When TbCo4Ga [Cmmm] (double counting: fixed, bands: r2scan, kelvin: 600, wavelength: 5000) is calculated with r2SCAN+DMFT at 600 K with a fixed double counting, paramagnetic, from the conductivity under 0.5 eV, the DMFT plasma energy from the partial conductivity sum rule with a cutoff of 0.5 eV is 4.59 eV.